First-principles data

Within DFT (PBEsol), neutral O_i in yavapaiite-type BaZrP2O8 (36-atom host supercell, chemical potentials taken from the elemental phases) is found to have a formation energy of 1.6 eV.